First-principles data

At the DFT-LDA level, K3Ga3SeS2Te3 (P1) shows a N(E) within ~0.4 eV of EF of 0.136 states/eV per atom. According to r2SCAN+SOC, ZnAg3Zr4Bi4 (I4mm, No. 107) (with the lattice vectors of Mg3ZnZr4Bi4) has a N(E) within ~0.4 eV of EF of 0.747 states/eV per atom. According to r2SCAN meta-GGA, Cu8Ge (I4/mmm, No. 139) has a N(E) within ~0.4 eV of EF of 0.284 states/eV per atom. According to HSE06 hybrid DFT, La2Co2NiPtAs4 (C222, No. 21) has a N(E) within ~0.4 eV of EF of 0.314 states/eV per atom, a spin polarization near EF of -5.41 % and a highest spin magnetic moment among all atomic sites of 1.883 μ_B.